{"compound": "polar orthorhombic (Pca21) Hf0.75Zr0.25O2 with uncompensated vacancies on 4.69% of the O sites", "system": "stress-free, one quasi-random Hf24Zr8O61 cell, single domain, axis 1 the long one and 3 along the polarization as counted from fluorite", "method": "PBEsol", "remark": "not checked against measurements", "elastic constant C44 [GPa]": 85, "elastic constant C55 [GPa]": 86, "elastic constant C66 [GPa]": 125}
{"compound": "polar orthorhombic (Pca21) Hf0.5Zr0.5O2 with Ca on 6.25% of the cation sites and Nb on 12.5% of the cation sites", "system": "stress-free, one quasi-random Hf13Zr13Nb4Ca2O64 cell, single domain, axis 1 the long one and 3 along the polarization as counted from fluorite", "method": "r²SCAN+rVV10", "remark": "not checked against measurements", "elastic constant C44 [GPa]": 85, "elastic constant C55 [GPa]": 85, "elastic constant C66 [GPa]": 123}
{"compound": "Pca2₁ Hf0.5Zr0.5O2 with 6.25% Ge on the cation sites", "system": "film orientation (111), biaxial strain +2%, alloy model: one Hf15Zr15Ge2O64 SQS, domain state: single, tensor axes: 1 = long axis, 3 = P direction from the fluorite reference", "method": "r²SCAN", "remark": "not checked against measurements", "elastic constant C44 [GPa]": 75, "elastic constant C55 [GPa]": -68, "elastic constant C66 [GPa]": 77}
{"compound": "Pca2₁ ZrO2 with 12.5% Ce on the cation sites", "system": "film orientation (001), biaxial strain 0%, alloy model: one Zr28Ce4O64 SQS, domain state: single, tensor axes: 1 = long axis, 3 = P direction from the fluorite reference", "method": "r²SCAN", "remark": "not checked against measurements", "elastic constant C44 [GPa]": 79, "elastic constant C55 [GPa]": 72, "elastic constant C66 [GPa]": 105}
{"compound": "polar orthorhombic (Pca2_1) ZrO2, Ca on 3.12% of cation sites, compensating O vacancies on 1.56% of O sites, uncompensated O vacancies on 1.56% of O sites", "system": "fully relaxed (zero stress), one Zr31CaO62 SQS realization, single ferroelectric domain, Voigt axes 1 ∥ long lattice vector and 3 ∥ P counted from fluorite", "method": "PBEsol", "remark": "not checked against measurements", "elastic constant C44 [GPa]": 75, "elastic constant C55 [GPa]": 75, "elastic constant C66 [GPa]": 105}
{"compound": "polar orthorhombic (Pca21) HfO2 with Ce on 12.5% of the cation sites", "system": "(111) film at -2% biaxial strain, one quasi-random Hf28Ce4O64 cell, single domain, axis 1 the long one and 3 along the polarization as counted from fluorite", "method": "PBEsol", "remark": "not checked against measurements", "elastic constant C44 [GPa]": 85, "elastic constant C55 [GPa]": 86, "elastic constant C66 [GPa]": 123}
{"compound": "Pca2₁ Hf0.5Zr0.5O2 with 6.25% Ti on the cation sites", "system": "film orientation (001), biaxial strain -2%, alloy model: one Hf15Zr15Ti2O64 SQS, domain state: single, tensor axes: 1 = long axis, 3 = P direction from the fluorite reference", "method": "PBEsol", "remark": "not checked against measurements", "elastic constant C44 [GPa]": 87, "elastic constant C55 [GPa]": 97, "elastic constant C66 [GPa]": 144}
{"compound": "Cd-substituted polar orthorhombic HfO2 with Cd on 3.12% of cation sites and 1.56% of the O sites vacant to compensate it", "system": "fully relaxed (zero stress), one Hf31CdO63 SQS realization, single ferroelectric domain, Voigt axes 1 ∥ long lattice vector and 3 ∥ P counted from fluorite", "method": "LDA", "remark": "not checked against measurements", "elastic constant C44 [GPa]": 89, "elastic constant C55 [GPa]": 93, "elastic constant C66 [GPa]": 131}
{"compound": "Zn-substituted polar orthorhombic ZrO2 with Zn on 6.25% of cation sites and 3.12% of the O sites vacant to compensate it", "system": "fully relaxed (zero stress), one Zr30Zn2O62 SQS realization, single ferroelectric domain, Voigt axes 1 ∥ long lattice vector and 3 ∥ P counted from fluorite", "method": "LDA", "remark": "not checked against measurements", "elastic constant C44 [GPa]": 63, "elastic constant C55 [GPa]": 69, "elastic constant C66 [GPa]": 89}
{"compound": "polar orthorhombic (Pca21) HfO2 with V on 3.12% of the cation sites and N on 1.56% of the anion sites", "system": "stress-free, one quasi-random Hf31VO63N cell, single domain, axis 1 the long one and 3 along the polarization as counted from fluorite", "method": "HSE06", "remark": "not checked against measurements", "elastic constant C44 [GPa]": 95, "elastic constant C55 [GPa]": 82, "elastic constant C66 [GPa]": 128}
{"compound": "polar orthorhombic (Pca21) ZrO2 with N on 3.12% of the anion sites and H on 3.12% of the anion sites", "system": "zero external stress, Zr32O60N2H2 periodic cell, one domain, index 1 for the long axis and 3 for the polar axis, pointing along P relative to fluorite", "method": "HSE06", "remark": "not checked against measurements", "elastic constant C44 [GPa]": 85, "elastic constant C55 [GPa]": 81, "elastic constant C66 [GPa]": 115}
{"compound": "La-substituted polar orthorhombic Hf0.5Zr0.5O2 with La on 6.25% of cation sites and 1.56% of the O sites vacant to compensate it", "system": "film orientation (001), biaxial strain +1%, alloy model: one Hf15Zr15La2O63 SQS, domain state: single, tensor axes: 1 = long axis, 3 = P direction from the fluorite reference", "method": "r²SCAN+rVV10", "remark": "not checked against measurements", "elastic constant C44 [GPa]": 85, "elastic constant C55 [GPa]": 73, "elastic constant C66 [GPa]": 104}
{"compound": "La-substituted polar orthorhombic Hf0.5Zr0.5O2 with La on 12.5% of cation sites and 3.12% of the O sites vacant to compensate it", "system": "fully relaxed (zero stress), one Hf14Zr14La4O62 SQS realization, single ferroelectric domain, Voigt axes 1 ∥ long lattice vector and 3 ∥ P counted from fluorite", "method": "r²SCAN+rVV10", "remark": "not checked against measurements", "elastic constant C44 [GPa]": 68, "elastic constant C55 [GPa]": 59, "elastic constant C66 [GPa]": 80}
{"compound": "polar orthorhombic (Pca21) Hf0.5Zr0.5O2 with Al on 6.25% of the cation sites and compensating vacancies on 1.56% of the O sites", "system": "(111) film at 0% biaxial strain, one quasi-random Hf15Zr15Al2O63 cell, single domain, axis 1 the long one and 3 along the polarization as counted from fluorite", "method": "LDA", "remark": "not checked against measurements", "elastic constant C44 [GPa]": 73, "elastic constant C55 [GPa]": 67, "elastic constant C66 [GPa]": 110}
{"compound": "polar orthorhombic (Pca21) HfO2 with 75% Zr on the cation sites, the dopants filling adjacent cation planes in turn, normal to the a axis", "system": "zero external stress, Zr24Hf8O64 periodic cell, one domain, index 1 for the long axis and 3 for the polar axis, pointing along P relative to fluorite", "method": "r²SCAN", "remark": "not checked against measurements", "elastic constant C44 [GPa]": 89, "elastic constant C55 [GPa]": 87, "elastic constant C66 [GPa]": 126}
{"compound": "Sr-substituted polar orthorhombic HfO2 with Sr on 3.12% of cation sites and 1.56% of the O sites vacant to compensate it", "system": "film orientation (001), biaxial strain -2%, alloy model: one Hf31SrO63 SQS, domain state: single, tensor axes: 1 = long axis, 3 = P direction from the fluorite reference", "method": "LDA", "remark": "not checked against measurements", "elastic constant C44 [GPa]": 96, "elastic constant C55 [GPa]": 102, "elastic constant C66 [GPa]": 143}
{"compound": "polar orthorhombic (Pca21) Hf0.5Zr0.5O2 with Ce on 18.8% of the cation sites", "system": "stress-free, one quasi-random Hf13Zr13Ce6O64 cell, single domain, axis 1 the long one and 3 along the polarization as counted from fluorite", "method": "HSE06", "remark": "not checked against measurements", "elastic constant C44 [GPa]": 83, "elastic constant C55 [GPa]": 68, "elastic constant C66 [GPa]": 103}
{"compound": "Y-substituted polar orthorhombic Hf0.5Zr0.5O2 with Y on 6.25% of cation sites and 1.56% of the O sites vacant to compensate it", "system": "film orientation (111), biaxial strain +3%, alloy model: one Hf15Zr15Y2O63 SQS, domain state: single, tensor axes: 1 = long axis, 3 = P direction from the fluorite reference", "method": "PBEsol", "remark": "not checked against measurements", "elastic constant C44 [GPa]": 67, "elastic constant C55 [GPa]": 20, "elastic constant C66 [GPa]": 68}
{"compound": "Nd-substituted polar orthorhombic Hf0.5Zr0.5O2 with Nd on 12.5% of cation sites and 3.12% of the O sites vacant to compensate it", "system": "fully relaxed (zero stress), one Hf14Zr14Nd4O62 SQS realization, single ferroelectric domain, Voigt axes 1 ∥ long lattice vector and 3 ∥ P counted from fluorite", "method": "LDA", "remark": "not checked against measurements", "elastic constant C44 [GPa]": 71, "elastic constant C55 [GPa]": 67, "elastic constant C66 [GPa]": 97}
{"compound": "Y/Ta co-substituted Pca2₁ HfO2 (Y on 6.25% of cation sites, Ta on 6.25% of cation sites)", "system": "fully relaxed (zero stress), one Hf28Y2Ta2O64 SQS realization, single ferroelectric domain, Voigt axes 1 ∥ long lattice vector and 3 ∥ P counted from fluorite", "method": "r²SCAN", "remark": "not checked against measurements", "elastic constant C44 [GPa]": 94, "elastic constant C55 [GPa]": 89, "elastic constant C66 [GPa]": 131}
{"compound": "Be-substituted polar orthorhombic HfO2 with Be on 3.12% of cation sites and 1.56% of the O sites vacant to compensate it", "system": "film orientation (001), biaxial strain +2%, alloy model: one Hf31BeO63 SQS, domain state: single, tensor axes: 1 = long axis, 3 = P direction from the fluorite reference", "method": "LDA", "remark": "not checked against measurements", "elastic constant C44 [GPa]": 86, "elastic constant C55 [GPa]": 76, "elastic constant C66 [GPa]": 112}
{"compound": "La/Ta co-substituted Pca2₁ HfO2 (La on 6.25% of cation sites, Ta on 6.25% of cation sites)", "system": "film orientation (001), biaxial strain -2%, alloy model: one Hf28La2Ta2O64 SQS, domain state: single, tensor axes: 1 = long axis, 3 = P direction from the fluorite reference", "method": "r²SCAN", "remark": "not checked against measurements", "elastic constant C44 [GPa]": 95, "elastic constant C55 [GPa]": 96, "elastic constant C66 [GPa]": 143}
{"compound": "Sr-substituted polar orthorhombic ZrO2 with Sr on 3.12% of cation sites and 1.56% of the O sites vacant to compensate it", "system": "film orientation (001), biaxial strain 0%, alloy model: one Zr31SrO63 SQS, domain state: single, tensor axes: 1 = long axis, 3 = P direction from the fluorite reference", "method": "PBEsol", "remark": "not checked against measurements", "elastic constant C44 [GPa]": 78, "elastic constant C55 [GPa]": 76, "elastic constant C66 [GPa]": 108}
{"compound": "Ga/Ta co-substituted Pca2₁ ZrO2 (Ga on 12.5% of cation sites, Ta on 12.5% of cation sites)", "system": "fully relaxed (zero stress), one Zr24Ga4Ta4O64 SQS realization, single ferroelectric domain, Voigt axes 1 ∥ long lattice vector and 3 ∥ P counted from fluorite", "method": "LDA", "remark": "not checked against measurements; linear only in small strains", "elastic constant C44 [GPa]": 70, "elastic constant C55 [GPa]": 70, "elastic constant C66 [GPa]": 105}
{"compound": "polar orthorhombic (Pca2_1) Hf0.5Zr0.5O2, Ge on 3.12% of cation sites, uncompensated O vacancies on 3.12% of O sites", "system": "fully relaxed (zero stress), one Zr16Hf15GeO62 SQS realization, single ferroelectric domain, Voigt axes 1 ∥ long lattice vector and 3 ∥ P counted from fluorite", "method": "PBEsol", "remark": "not checked against measurements", "elastic constant C44 [GPa]": 81, "elastic constant C55 [GPa]": 81, "elastic constant C66 [GPa]": 112}
{"compound": "Al/Nb co-substituted Pca2₁ ZrO2 (Al on 12.5% of cation sites, Nb on 12.5% of cation sites)", "system": "fully relaxed (zero stress), one Zr24Al4Nb4O64 SQS realization, single ferroelectric domain, Voigt axes 1 ∥ long lattice vector and 3 ∥ P counted from fluorite", "method": "LDA", "remark": "not checked against measurements", "elastic constant C44 [GPa]": 63, "elastic constant C55 [GPa]": 56, "elastic constant C66 [GPa]": 98}
{"compound": "Gd-substituted polar orthorhombic HfO2 with Gd on 6.25% of cation sites and 1.56% of the O sites vacant to compensate it", "system": "fully relaxed (zero stress), one Hf30Gd2O63 SQS realization, single ferroelectric domain, Voigt axes 1 ∥ long lattice vector and 3 ∥ P counted from fluorite", "method": "r²SCAN", "remark": "not checked against measurements", "elastic constant C44 [GPa]": 90, "elastic constant C55 [GPa]": 80, "elastic constant C66 [GPa]": 119}
{"compound": "Hf0.5Zr0.5O2 in the polar orthorhombic Pca2_1 structure with La replacing 3.12% and Sc replacing 3.12% of the cations, charge-balanced by vacancies on 1.56% of the O sites", "system": "fully relaxed (zero stress), one Hf15Zr15LaScO63 SQS realization, single ferroelectric domain, Voigt axes 1 ∥ long lattice vector and 3 ∥ P counted from fluorite", "method": "r²SCAN+rVV10", "remark": "not checked against measurements", "elastic constant C44 [GPa]": 89, "elastic constant C55 [GPa]": 86, "elastic constant C66 [GPa]": 119}
{"compound": "Sm-substituted polar orthorhombic Hf0.5Zr0.5O2 with Sm on 18.8% of cation sites and 4.69% of the O sites vacant to compensate it", "system": "fully relaxed (zero stress), one Hf13Zr13Sm6O61 SQS realization, single ferroelectric domain, Voigt axes 1 ∥ long lattice vector and 3 ∥ P counted from fluorite", "method": "HSE06", "remark": "not checked against measurements; the polar phase is strongly distorted; a more distorted form of the stress-free polar phase is lower", "elastic constant C44 [GPa]": 64, "elastic constant C55 [GPa]": 61, "elastic constant C66 [GPa]": 76}
{"compound": "HfO2 in the polar orthorhombic Pca2_1 structure with Gd replacing 6.25% and Si replacing 3.12% of the cations, charge-balanced by vacancies on 1.56% of the O sites", "system": "fully relaxed (zero stress), one Hf29Gd2SiO63 SQS realization, single ferroelectric domain, Voigt axes 1 ∥ long lattice vector and 3 ∥ P counted from fluorite", "method": "LDA", "remark": "not checked against measurements", "elastic constant C44 [GPa]": 73, "elastic constant C55 [GPa]": 73, "elastic constant C66 [GPa]": 118}
{"compound": "Mg-substituted polar orthorhombic HfO2 with Mg on 6.25% of cation sites and 3.12% of the O sites vacant to compensate it", "system": "film orientation (001), biaxial strain 0%, alloy model: one Hf30Mg2O62 SQS, domain state: single, tensor axes: 1 = long axis, 3 = P direction from the fluorite reference", "method": "LDA", "remark": "not checked against measurements", "elastic constant C44 [GPa]": 78, "elastic constant C55 [GPa]": 85, "elastic constant C66 [GPa]": 112}
{"compound": "polar orthorhombic (Pca21) ZrO2", "system": "(101) film at +3% biaxial strain, single domain, axis 1 the long one and 3 along the polarization as counted from fluorite", "method": "LDA", "remark": "not checked against measurements", "elastic constant C44 [GPa]": 72, "elastic constant C55 [GPa]": 53, "elastic constant C66 [GPa]": 100}